We ran r2SCAN on ScMnZn17 [R3m] and found that its calculated energy gap is 0.00 eV. We ran r2SCAN on LaMgNi10 [Pmmm] and found that its partial DOS of La 5d states at E_F per eV and La atom is 0.25, its partial DOS of La 4f states at E_F per eV and La atom is 0.048 and its partial DOS of Ni 3d states at E_F per eV and Ni atom is 0.79. When SrAg3Ga9 [C2/m] is calculated with r2SCAN, the ⟨q_Bader⟩(Sr) is 1.36 e, the ⟨q_Bader⟩(Ag) is -0.34 e and the ⟨q_Bader⟩(Ga) is -0.04 e. We ran HSE06 on C20H32O2Si4 [P-1] and found that its calculated minimum direct band gap is 4.92 eV and its bandgap calculated with spin–orbit coupling (SOC) is 4.89 eV. We ran r²SCAN+U+rVV10 on orthorhombic copper germanate and found that its net magnetization is 0.00 Bohr magnetons per atom. We ran r2SCAN on Li3BaMnN3 [R-3] and found that its ⟨q_Bader⟩(Li) is 0.87 e, its ⟨q_Bader⟩(Ba) is 1.38 e, its ⟨q_Bader⟩(Mn) is 1.17 e and its ⟨q_Bader⟩(N) is -1.71 e. We ran r2SCAN on Nb4CuInC2 [P-6m2] and found that its nearest-neighbour Nb–C distance is 2.18 angstrom, its nearest-neighbour Nb–Cu distance is 2.72 angstrom and its nearest-neighbour Nb–In distance is 3.04 angstrom. We ran r2SCAN on IrPSe [Pbca] and found that its single-crystal elastic constant C11 is 406 GPa, its single-crystal elastic constant C12 is 76.3 GPa, its single-crystal elastic constant C13 is 77.5 GPa, its single-crystal elastic constant C22 is 348 GPa, its single-crystal elastic constant C23 is 66.2 GPa and its single-crystal elastic constant C33 is 355 GPa. We ran r2SCAN on K2CdGe2O6 [C2221] and found that its V_zz(K) is 2.78 ×10²¹ V/m², its asymmetry parameter of the electric field gradient at K is 0.93, its K quadrupolar coupling constant C_Q (absolute value) is 4.05 MHz, its highest K NQR frequency is 2.30 MHz, its V_zz(Cd) is 8.13 ×10²¹ V/m² and its asymmetry parameter of the electric field gradient at Cd is 0.04. We ran r2SCAN on Na2MgPdH6 [P4/mmm] and found that its V_zz(Na) is 0.24 ×10²¹ V/m², its asymmetry parameter of the electric field gradient at Na is 0.00, its Na quadrupolar coupling constant C_Q (absolute value) is 0.600 MHz, its highest Na NQR frequency is 0.300 MHz, its V_zz(Mg) is 1.66 ×10²¹ V/m² and its asymmetry parameter of the electric field gradient at Mg is 0.00. When Zr2Pd2CuAuIn2 [P-4m2] is calculated with r2SCAN, the bandgap calculated with spin–orbit coupling (SOC) is 0.00 eV. We ran r²SCAN+rVV10 on CsSrP [P4/nmm] and found that its single-crystal elastic constant C11 is 41.4 GPa, its single-crystal elastic constant C12 is 7.8 GPa, its single-crystal elastic constant C13 is 15.0 GPa, its single-crystal elastic constant C33 is 37.6 GPa, its single-crystal elastic constant C44 is 4.5 GPa and its single-crystal elastic constant C66 is 18.0 GPa. We ran r2SCAN on SrAg2GeSe2S2 [C2] and found that its band gap pressure coefficient is -41.4 meV/GPa, its calculated band gap volume deformation potential is 1.60 eV, its calculated hydrostatic deformation potential of the lowest direct gap (dE/d ln V) is 2.24 eV and its bulk modulus (K) is 38.7 GPa. We ran r2SCAN on Co2CrGa [P4/mmm] and found that its real relative permittivity (n² − k²) at 633 nm is 14 and its imaginary dielectric function ε_2(633 nm) is 25. When K2AgAs [Cmcm] is calculated with HSE06, the calculated energy gap is 1.82 eV. We ran r2SCAN on K2Cd(SeO4)2·2H2O [P-1] and found that its single-crystal elastic constant C45 is -4.1 GPa, its single-crystal elastic constant C46 is -0.1 GPa and its single-crystal elastic constant C56 is 2.0 GPa.